Computed values

With r2SCAN+rVV10, we obtain for polar orthorhombic (Pca21) HfO2 with Y on 6.25% of the cation sites and Nb on 6.25% of the cation sites ((001) film at +2% biaxial strain, one quasi-random Hf28Y2Nb2O64 cell, uniform polarization reversal with the polar and spacer layers swapping roles) (remark: this method missed its lab check; the path passes a structure below both polar states; real films switch at far lower fields) an intrinsic coercive field from the maximum slope of the switching path, forward of 23.6 MV/cm and an Ec,int from the path's maximum slope, backward direction of 34.9 MV/cm.

With DFT-r2SCAN, we obtain for Ca and Zr co-doped wurtzite GaN (16.7% and 16.7% of cation sites, respectively) ((0001)-oriented film at +2% epitaxial strain, biaxial, one Ga32Ca8Zr8N48 special quasirandom structure, uniform switching through the hexagonal layered (h-BN-type) phase) (remark: the same calculation in r2SCAN+rVV10 missed its lab check; real films switch at far lower fields) an intrinsic coercive field from the maximum slope of the switching path, forward of 21.7 MV/cm and an Ec,int from the path's maximum slope, backward direction of 21.8 MV/cm.

Calculations on Be and Hf co-doped wurtzite GaN (8.33% and 8.33% of cation sites, respectively) (zero external stress, single Ga40Be4Hf4N48 SQS cell, concerted ferroelectric switching via layered hexagonal geometry) with DFT (LDA) (remark: the same calculation in r2SCAN+rVV10 missed its lab check; real films switch at far lower fields) yield an intrinsic coercive field from the maximum slope of the switching path, forward of 29.7 MV/cm and an Ec,int from the path's maximum slope, backward direction of 30.4 MV/cm.

With DFT (LDA), we obtain for polar orthorhombic (Pca21) Hf0.5Zr0.5O2 with Gd on 12.5% of the cation sites and F on 6.25% of the anion sites (stress-free, one quasi-random Hf14Zr14Gd4O60F4 cell, uniform polarization reversal with oxygen crossing the cation planes, through Pbcm) (remark: the same calculation in r2SCAN+rVV10 missed its lab check; real films switch at far lower fields) an intrinsic coercive field from the maximum slope of the switching path, forward of 16.7 MV/cm and an Ec,int from the path's maximum slope, backward direction of 15.6 MV/cm.

With r2SCAN+rVV10, we obtain for polar orthorhombic (Pca21) Hf0.5Zr0.5O2 with Zn on 3.12% of the cation sites and compensating vacancies on 1.56% of the O sites ((001) film at +2% biaxial strain, one quasi-random Zr16Hf15ZnO63 cell, uniform polarization reversal with oxygen crossing the cation planes, through Pbcm) (remark: this method missed its lab check; real films switch at far lower fields) an intrinsic coercive field from the maximum slope of the switching path, forward of 14.8 MV/cm and an Ec,int from the path's maximum slope, backward direction of 14.8 MV/cm.

With DFT-PBEsol, we obtain for polar o-Hf0.5Zr0.5O2 co-doped on the cation sublattice with Sr (6.25%) and Ta (12.5%) (mechanically free, single SQS configuration Hf13Zr13Ta4Sr2O64, uniform polarization flip, spacer layers turn polar and polar layers turn into spacers) (remark: the same calculation in r2SCAN+rVV10 missed its lab check; another path to the same state is lower; real films switch at far lower fields) an intrinsic coercive field from the maximum slope of the switching path, forward of 9.6 MV/cm and an Ec,int from the path's maximum slope, backward direction of 9.1 MV/cm.

Calculations on Hf0.25Zr0.75O2 (polar orthorhombic Pca2₁) doped with Sc on 6.25% of the cation sublattice and charge-balanced by vacancies on 1.56% of O sites (stress-free, single Zr23Hf7Sc2O63 special quasirandom structure, collective polarization reversal through the Pbcm intermediate with oxygen crossing the cation planes) with DFT-r2SCAN (remark: the same calculation in r2SCAN+rVV10 missed its lab check; real films switch at far lower fields) yield an intrinsic coercive field from the maximum slope of the switching path, forward of 16.5 MV/cm and an Ec,int from the path's maximum slope, backward direction of 16.4 MV/cm.

With DFT (LDA), we obtain for polar orthorhombic (Pca21) Hf0.25Zr0.75O2 with Y on 12.5% of the cation sites and compensating vacancies on 3.12% of the O sites (stress-free, one quasi-random Zr21Hf7Y4O62 cell, uniform polarization reversal through the tetragonal structure) (remark: the same calculation in r2SCAN+rVV10 missed its lab check; a more distorted form of the stress-free polar phase is lower; real films switch at far lower fields) an intrinsic coercive field from the maximum slope of the switching path, forward of 6.4 MV/cm and an Ec,int from the path's maximum slope, backward direction of 8.1 MV/cm.